We ran RPBE + defect scattering theory on Cl_La in Al2La intermetallic (No. 227) (remark: not checked against measurements) and found that its Δρ0/c in the dilute limit is 52.4 μΩ cm per at.%.